First-principles data

an optimally tuned hybrid (PBE-based) predicts that calcium metavanadate (CaV₂O₆) in C2/m, monoclinic has a calculated excess of the least direct gap over the band gap, by the optimally tuned hybrid of 0.02 eV, a tuned share of exact exchange at short range of 22.3 % and a spread of the Wannier function that it's tuned on of 1.07 Å².
r2SCAN meta-GGA predicts that Zn3Al2S6 in Cm has a formation energy of -1.1 eV per atom.
r2SCAN+rVV10 gives In₂OY₆ in Fm3̄m, cubic a density of 5.75 g/cm³, an energy above competing phases of 51 meV/atom, a cohesive energy of 4.81 eV/atom and a states at Fermi level of 0.58 per eV per atom.
r2SCAN meta-GGA predicts that the (001) surface of Ta5Mo in P4/mmm has a surface energy of 2.8 J/m².
r2SCAN meta-GGA predicts that scheelite-type potassium pertechnetate has a lattice thermal conductivity in its best direction at 300 K by the Boltzmann equation in r2SCAN of 0.91 W/(m K).
r2SCAN meta-GGA predicts that La₂Pd₆Sb in C2/m, monoclinic has a bulk modulus of 116 GPa.
phonons at Γ and the response to a field (r2SCAN) predicts that N₃VZn₂ in Cmc2₁, orthorhombic has a static permittivity, as AMSET was given it of 16.2 and a polar phonon's effective energy of 73 meV.
r2SCAN meta-GGA gives Cs₄F₁₂Ga₂KLi in R3̄m, rhombohedral a shear modulus of 16 GPa and a Young's modulus of 43 GPa.